First-principles data

[LDA] AuCeGe [P63mc, hexagonal] (remark: doubtful: the average over energy may be far from the value at the Fermi level itself, and can even change the other way): electronic DOS in a window of about ±0.2 eV centered on the Fermi energy = 3.381 states/eV per atom